First-principles data

Task: estimate the rev-vdW-DF2//r²SCAN+rVV10 result for the reaction Si-H* + PCl3 → Si-Cl* + PHCl2 on Si(110), with one H on each top Si atom (1.25 nm² cell) (remark: not checked against measurements).
Answer: reaction energy (from the separated reactants to the adsorbed products) -0.78 eV, reaction energy (from the separated reactants to the separated products) -0.52 eV and desorption energy of the gaseous product 0.26 eV

Q: What does PBE0-D3(BJ) on r²SCAN+rVV10 geometries give for the reaction Si-H + NH3 → Si-NH2 + H2 of one molecule with one Si-H bond in a-SiN:H with 20 at.% H (Si$_{44}$N$_{62}$H$_{26}$ model) (mean over 3 typical bonds) (remark: the same calculation in r2SCAN+rVV10 missed its lab check on reaction energies; the glass is a bond-switching model; at some sites it includes a lasting rearrangement of the glass)?
A: The reaction energy (from the free gas and the empty glass, with the by-product removed to the gas, negative if favourable) is -0.38 eV.

Q: What does r²SCAN+rVV10 give for the reaction O-H* + MoCl5 → O-MoCl4* + HCl at a full inhibitor layer of butanoic acid (bound by nPrCOOH + OH* → C4H7O2* + H2O; 3.4 per nm²) on amorphous SiO$_2$ surface with an OH density of 4.1 nm⁻² (1.45 nm² cell) (remark: not checked against measurements; one patch of a glass that a learned potential made; the slab has a lower form)?
A: The reaction energy (from the separated reactants to the adsorbed products) is 1.14 eV.

Task: estimate the HSE06-D3(BJ)//r²SCAN+rVV10 result for the reaction O-H* + ZrCl4 → O-ZrCl3* + HCl (first ligand exchange) on hydroxylated wurtzite ZnO(10-10), with 3.0 terminal OH, 3.0 bridging OH and 3.0 H2O per nm² (1.34 nm² cell) (remark: not checked against measurements).
Answer: reaction energy (from the separated reactants to the separated products, at the best site found) -1.18 eV

Task: estimate the RPBE//rev-vdW-DF2 result for the reaction SiH4* + Cl* → SiH3* + HCl* on Si-terminated PtSi(011) (axes b < a < c) (remark: not checked against measurements).
Answer: reaction energy (each species adsorbed separately) 0.62 eV

Task: estimate the r²SCAN+rVV10 result for the reaction [C2H3O2]* + Mo(C6H6)2 → [C2H3O2]Mo(C6H6)* + C6H6 at a full inhibitor layer of acetic acid (bound by AcOH → C2H3O2* + ½ H2; 5.6 per nm²), less one molecule per cell, on pristine TiN(100) (1.78 nm² cell) (remark: not checked against measurements; a structure isn't fully relaxed; its electronic state is in doubt).
Answer: reaction energy (from the separated reactants to the adsorbed products) -1.12 eV

Q: What does r²SCAN on r²SCAN+rVV10 geometries give for the reaction Si-N + NH3 → Si-NH2 + H-N of one molecule with one Si-N bond in silicon-rich amorphous SiN:H network in which H makes up 13% of the atoms (Si$_{52}$N$_{56}$H$_{16}$ cell) (at one 1.75 Å bond picked as typical, with the attacked Si bonded to 4 N, and the leaving N to 3 Si at angles of 118° and 127° to the bond) (remark: the same calculation in r2SCAN+rVV10 missed its lab check on reaction energies; the glass is a bond-switching model; the attacked bond doesn't fully break)?
A: The reaction energy (from the free gas and the empty glass, negative if favourable) is 2.00 eV.

Task: estimate the rev-vdW-DF2 result for Si$_3$H$_8$(a) → SiH$_3$SiH$_2$(a) + SiH$_3$(a), NiSi(111), Ni/Si termination (remark: not checked against measurements).
Answer: reaction energy (each species adsorbed separately) -1.43 eV

Q: What does RPBE//rev-vdW-DF2 give for cyclo[CH(O)CH$_2$CH$_2$CHCHCH]_ads → cyclo[CCHCH(O)CH$_2$CH$_2$CH]_ads + H_ads at the tungsten (110) surface (remark: not checked against measurements)?
A: The reaction energy (each species adsorbed separately) is -0.60 eV.

Q: What does r²SCAN+rVV10//rev-vdW-DF2 give for the reaction EtCpH* → (EtCp)* + H* on Co/Si-terminated CoSi2(110) (EtCpH: 1-ethylcyclopentadiene) (remark: not checked against measurements)?
A: The reaction energy (each species adsorbed separately) is 0.23 eV.

Task: estimate the RPBE//rev-vdW-DF2 result for the reaction SiH2Cl2* → SiH2Cl* + Cl* on Si-terminated NbSi2(10-12) precovered with 5.2 I per nm² (1.53 nm² cell) (remark: not checked against measurements; the surface itself rearranges).
Answer: reaction energy (each species adsorbed separately) -0.42 eV

Q: What does RPBE//rev-vdW-DF2 give for scission of surface-bound Ru(CO)$_3$ into surface-bound Ru(CO)$_2$ and CO on Ru(0001) (remark: this method puts whole depositions too far uphill)?
A: The reaction energy (each species adsorbed separately) is -0.05 eV.

Q: What does rev-vdW-DF2 give for the reaction CHNH2* → CNH2* + H* on Si-terminated C49-TiSi2(021) (axes a < c < b) (remark: not checked against measurements)?
A: The reaction energy (each species adsorbed separately) is 0.16 eV.

Task: estimate the rev-vdW-DF2 result for the reaction CH* → C* + H* on Mo/N-terminated β-Mo2N(001) (remark: not checked against measurements).
Answer: reaction energy (each species adsorbed separately) -0.25 eV

Q: What does optB88-vdW//rev-vdW-DF2 give for the splitting of SiF$_2$CH$_3$* into CH$_3$* and SiF$_2$* on the tetragonal MoSi$_2$(112) surface with silicon as the outermost layer (remark: not checked against measurements)?
A: The reaction energy (each species adsorbed separately) is -0.01 eV.

Q: What does r²SCAN+rVV10//rev-vdW-DF2 give for CCC* → C2* + C* on Rh(111) (remark: not checked against measurements; the slab's lower magnetic state isn't used)?
A: The reaction energy (each species adsorbed separately) is -0.38 eV.

Q: What does rev-vdW-DF2 give for the surface reaction N(CH$_3$)$_2$(ads) + CH$_3$OH(ads) → HN(CH$_3$)$_2$(ads) + CH$_3$O(ads) on Mo(321) (remark: not checked against measurements)?
A: The reaction energy (each species adsorbed separately) is -0.52 eV.

Task: estimate the optB88-vdW//rev-vdW-DF2 result for the reaction C2H6* → 2 CH3* on Ru/Si-terminated CsCl-type RuSi(110) (remark: not checked against measurements).
Answer: reaction energy (each species adsorbed separately) 0.81 eV

Task: estimate the optB88-vdW//rev-vdW-DF2 result for the reaction Si$_2$H$_6$* + Cl* → SiH$_3$SiH$_2$* + HCl* on Si-terminated Mo$_3$Si(110) (remark: not checked against measurements; an adsorbate has partly split).
Answer: reaction energy (each species adsorbed separately) 0.55 eV

Q: What does optB88-vdW//rev-vdW-DF2 give for the reaction vtms* → Si(CH3)3* + CH2CH* on Al-terminated θ-CuAl2(001) (vtms: vinyltrimethylsilane, SiC5H12) (remark: not checked against measurements)?
A: The reaction energy (each species adsorbed separately) is -0.07 eV.

Task: estimate the optB88-vdW//r²SCAN+rVV10 result for the reaction [C6H6N]* + MoCl5 → Cl* + [C6H6N]MoCl4* at a full inhibitor layer of aniline (bound by aniline + OH* → C6H6N* + H2O; 2.3 per nm²) on hydroxylated ZrO$_2$($\bar{1}$11) in the monoclinic phase, with 4.5 bridging OH/nm² (1.33 nm² cell) (remark: not checked against measurements; in the adsorbed product the ligand only bridges to the surface).
Answer: reaction energy (from the separated reactants to the adsorbed products) -1.90 eV

Q: What does optB88-vdW//rev-vdW-DF2 give for CH$_3$CHCH$_2$(ads) → CH$_3$CHCH(ads) + H(ads) on CoSi(100) with mixed Co/Si termination (remark: not checked against measurements)?
A: The reaction energy (each species adsorbed separately) is 0.11 eV.

Task: estimate the HSE06-D3(BJ)//r²SCAN+rVV10 result for the reaction O-H* + Mo(PhEt)2 → O-Mo(PhEt)(PhEt·H)* (Mo(PhEt)2 = bis(ethylbenzene)molybdenum) at a full inhibitor layer of bis(dimethylamino)dimethylsilane (bound by SiMe2(NMe2)2 + H* → SiC4H12N* + C2H7N; 1.8 per nm²), less one molecule per cell, on amorphous Al$_2$O$_3$ surface with an OH density of 7.2 nm⁻² (1.11 nm² cell) (remark: not checked against measurements; one patch of a glass that a learned potential made; the slab has a lower form).
Answer: reaction energy (from the separated reactants to the adsorbed products) -0.12 eV

Q: What does optB88-vdW//rev-vdW-DF2 give for the reaction AlH$_3$* + ScCl$_3$* → AlH$_3$Cl* + ScCl$_2$* on the Al/Sc-terminated Al$_3$Sc(111) surface (remark: this method puts whole depositions too far uphill)?
A: The reaction energy (each species adsorbed separately) is 1.02 eV.

Task: estimate the rev-vdW-DF2 result for the splitting of WO(OH)Cl$_2$* into WOCl$_2$* and OH* on the tetragonal WSi$_2$(112) surface with silicon as the outermost layer (remark: this method puts whole depositions too far uphill; the surface itself rearranges).
Answer: reaction energy (each species adsorbed separately) -0.62 eV

Q: What does r²SCAN+rVV10//rev-vdW-DF2 give for the elementary step Ta(NH)Cl$_5$* → Ta(HCl)NCl$_4$* on the N termination of ε-TaN(10$\bar{1}$1) (remark: this method puts whole depositions too far uphill)?
A: The reaction energy (each species adsorbed separately) is 1.21 eV.

Q: What does optB88-vdW//rev-vdW-DF2 give for the dissociation of Al(N(CH$_3$)$_2$)I2* into AlI$_2$* and N(CH$_3$)$_2$* on Al-terminated γ-TiAl(110) (remark: this method puts whole depositions too far uphill)?
A: The reaction energy (each species adsorbed separately) is 0.28 eV.

Task: estimate the RPBE//r²SCAN+rVV10 result for the reaction H* + H* → H2(g) (recombinative desorption) at two neighbouring rebonded atoms at a step's foot (Si-H and Ge-H) on hydrogen-passivated silicon (001) 2×1 surface having SB steps with rebonded edge atoms (4.73 nm² cell) (remark: not checked against measurements).
Answer: reaction energy (to the separated products) 1.72 eV, reaction energy (to the adsorbed products, before desorption) 1.74 eV and desorption energy of the gaseous product -0.01 eV

Task: estimate the RPBE//rev-vdW-DF2 result for the reaction Hf(N(CH3)2)3N* → Hf(N(CH3)2)2N* + N(CH3)2* on Hf/N-terminated HfN(100) (remark: this method puts whole depositions too far uphill; the program warned about an electronic state).
Answer: reaction energy (each species adsorbed separately) 0.35 eV

Task: estimate the r²SCAN+rVV10 result for the etch step *ReBr2 + *Br → ReBr3(g) (the Re is an adatom, and takes Br from the terrace) on Re(0001) with a terrace Br coverage of 3.8 nm⁻² (1.05 nm² cell) (remark: not checked against measurements; other bonds change too; the open-shell product is less sure).
Answer: reaction energy (to the separated products) 6.57 eV, desorption energy of the gaseous product 5.67 eV and desorption energy of the gaseous product (from its lowest adsorbed form found) 5.87 eV

Task: estimate the optB88-vdW//rev-vdW-DF2 result for the elementary step CH$_2$CH$_2$OH* + * → CHCH$_2$OH* + H* on Ir(111) (remark: not checked against measurements).
Answer: reaction energy (each species adsorbed separately) -0.04 eV

Q: What does r²SCAN+rVV10//rev-vdW-DF2 give for SiF$_2$CH$_3$* dissociation to SiFCH$_3$* + F* on Si-terminated RhSi(011), a MnP-type structure indexed with b < a < c (remark: not checked against measurements)?
A: The reaction energy (each species adsorbed separately) is -0.43 eV.